Computed values

one-shot HSE06 on r²SCAN+rVV10 orbitals and geometries run on a free-standing (101) film of 8 cation layers cut from polar orthorhombic (Pca21) HfO2, polar axis c, with 3 × (O added as a peroxide) on each face per 36 Å² cell (remark: not checked against measurements; the bare film is only metastable) finished: IP − IP_bare (each from the bulk valence band edge and averaged over both faces) = 1.51 eV